PBEsol on HSE06 geometries run on layer of (001)-oriented m-HfO2 with an amorphous SiO2 underlayer, interstitial H (charge +1; 4.8 Å into the monoclinic HfO2 from the interface; nearest its centre are H at 0.0 Å, O at 1.0 Å and O at 2.2 Å) in a stack (remark: atoms' shifts narrowly missed their lab check; one small model of the interface) finished: initial-state Hf 4f binding energy shift due to the defect, for a single atom 3.4 Å from the defect centre = 0.20 eV
PBEsol on r²SCAN geometries run on TiN(001)/amorphous HfO2/TiN(001) with an excess of 5.2 O atoms nm⁻², O vacancy (4.2 Å into the amorphous HfO2 from the electrode's outer plane; nearest its centre are O at 2.0 Å, Hf at 2.1 Å and O at 2.2 Å) in a stack (remark: atoms' shifts narrowly missed their lab check; one small model of the interface; the stack has a lower, rebuilt form; includes a wider rearrangement of the stack) finished: initial-state Hf 4f binding energy shift due to the defect, for a single atom 3.6 Å from the defect centre = 0.58 eV, initial-state O 1s binding energy shift due to the defect, for a single atom 3.6 Å from the defect centre = -0.18 eV, initial-state O 1s binding energy shift due to the defect, for a single atom 3.7 Å from the defect centre = 0.28 eV, initial-state Hf 4f binding energy shift due to the defect, for a single atom 3.7 Å from the defect centre = -0.06 eV